crystal & case & method & remark & result \\
\hline
an O vacancy with added F near the interface of amorphous HfO2 on amorphous InGa3Zn2O8 & 1.0 Å into the amorphous HfO2 from interface 1 & HISS & one site in one model; includes a wider rearrangement of the stack; not checked against measurements & binding energy (positive if bound) relative to a free F atom (charge +1 before and after) 7.17 eV \\
a free-standing (110) film of 6 cation layers cut from tetragonal (P42/nmc) HfO2 & indexed on a 3.6 × 3.6 × 5.2 Å cell, with 1 × (O replaced by NH) on each face per 26 Å² cell & HSE06 on r2SCAN+rVV10 geometries & not checked against measurements; the film left that phase as it relaxed, and what it became depends on the search & excess energy per surface area (mean of both faces, relative to the crystal and free NH3 and H2O at 0 K) 1.873 J/m²; energy relative to the bulk monoclinic (P21/c) phase and free NH3 and H2O at 0 K 661.2 meV per cation \\